At the DFT-PBEsol level, CuC2N3 in Pnma (at 8 GPa) shows a mean atomic volume of 10.3 Å³ per atom.
According to DFT-r2SCAN, RhNiCu3Al5 in P4mm (-2% biaxial strain in the (100) plane) has a c-axis lattice parameter of 14.15 Å, a ρ of 6.417 g/cc, a mean nearest-neighbour distance of 2.531 Å, a minimum distance from Al to its nearest neighbors of 2.480 Å, a longest Al bond length in the first coordination shell of 3.059 Å and a strain along the (100) plane normal of 2.946 %.
According to DFT-PBEsol, GaAl₃SbAs₃ in No. 156 has a mean atomic volume of 24.4 Å³ per atom.
At the SOGGA11 level, Fe₇Ni₂ in No. 164 shows a mean density of states in a window of roughly ±0.2 eV centred on EF of 1.236 states/eV per atom, an electron spin polarization in an energy window around EF of -70.63 % and a largest atomic spin magnetic moment of 2.680 Bohr magnetons.
At the DFT-r2SCAN level, Ag3HfCl7 in Cm shows an effective mass of electrons of 1.11 mₑ.
According to AM05, Nb in Im-3m (+1.6% biaxial strain in the (110) plane, other dimensions held) has a R(589 nm) of 54.64 %, a n(589 nm) of 3.329, a k (589 nm) of 3.259, a n(193 nm) of 0.677 and a k (193 nm) of 2.594. In the lab, unstrained Nb (Im-3m) shows a refractive index of 3.03 (at 632.8 nm).
According to MS-PBEl, CrAg₅ in No. 65 has a magnetic moment of 0.74 μB/atom.
At the SevenNet-0 (machine-learned potential) level, MnCo₂Pd₅ in No. 65 shows a formation energy per atom of 0.02 eV/atom.
At the DFT (LDA) level, FeCoPb in No. 194 shows a mean density of states in a window of roughly ±0.2 eV centred on EF of 1.337 states/eV per atom, an electron spin polarization in an energy window around EF of -63.56 % and a largest atomic spin magnetic moment of 2.620 Bohr magnetons.
At the DFT-r2SCAN level, Zr₂N₂O in No. 12 (+3% biaxial strain in the (100) plane) (remark: doubtful) shows an E_strain of 20.82 meV/atom.
At the PET-MAD-S 1.6 (machine-learned potential) level, SrB₆ in No. 221 shows a K0 of 132 GPa.
According to PET-OMAD-S (machine-learned potential), Y₃Pd₂Cd₄ in No. 12 has a lowest optical phonon frequency at Γ (imaginary shown as negative) of 46.56 cm⁻¹.